Simulation summary

CrCu5 intermetallic (space group Cmmm) (constrained to the CrRh5 lattice) was studied in PET-OMat-S (machine-learned potential) (remark: without LO-TO splitting), where its ω_max(Γ) equals 202 1/cm.

strontium palladium platinum antimonide (Sr2PdPtSb2) (space group Pc) was studied in rev-vdW-DF2, where its DOS near EF (about ±0.4 eV) equals 0.433 states/eV per atom.

Within rev-vdW-DF2, LuYAt6 (space group Amm2) is found to have a hole effective mass mh* harmonically averaged over directions of 0.936 m_0.

Within PET-OMat-S (machine-learned potential), SrCu2Ga3 intermetallic (space group P6/mmm) is found to have a C44 of 42.93 GPa, a νH of 0.269, a speed of sound (longitudinal, polycrystalline) of 4.151 km s⁻¹, a polycrystalline transverse sound velocity of 2.332 km s⁻¹ and a Debye temperature from elastic constants of 294.1 K.

Within v2-sregTM, NaBiSe2 (space group R-3m) is found to have a calculated lowest direct bandgap of 1.550 eV.

Within DFT-r2SCAN, In3GaAsSb3 (space group R3m) is found to have a lattice constant a of 4.485 Å, a c-axis length of 44.00 Å, a ρ of 5.553 g/cm³ and an average nearest-neighbor distance of 2.701 Å.

sodium bismuth tantalum oxide (NaBi2TaO6) (space group R3) ((10-10) plane strained biaxially by +3%) was studied in DFT-r2SCAN, where its strain energy per atom equals 5.335 meV per atom and its ⟨σ∥⟩ (tension positive) equals 1.885 GPa.

Ga3In2P3S3 (space group Pmm2) was studied in DFT-PBEsol, where its hole effective mass mh* harmonically averaged over directions equals 0.785 m_0, its Hill-averaged shear modulus GH equals 24.10 GPa, its Young's modulus E in the Hill approximation equals 61.76 GPa, its νH equals 0.281 and its speed of sound (longitudinal, polycrystalline) equals 4.364 km s⁻¹.